With DFT-PBEsol, we obtain for a Ca_In center in zinc-blende InP [F-43m, cubic] (charge state -1) a diagonal element of the isotropic on-site force-constant matrix of Ca of 6.8 eV/Å².

Calculations on a Ca_In center in bixbyite In2O3 (In(C2) site, q = -1) with DFT (r2SCAN) yield an on-site force constant of Ca along the softest direction of 9.2 eV/Å², an on-site force constant of Ca along the intermediate principal axis of 12.0 eV/Å² and an on-site force constant of Ca along the stiffest direction of 13.9 eV/Å².

Calculations on Ca on Si's site in 3C-SiC [F-43m] (charge -1, 1 unpaired electron) with DFT (r2SCAN) yield an on-site force constant of Ca along the softest direction of 14.8 eV/Å², an on-site force constant of Ca along the intermediate principal axis of 14.8 eV/Å² and an on-site force constant of Ca along the stiffest direction of 17.2 eV/Å².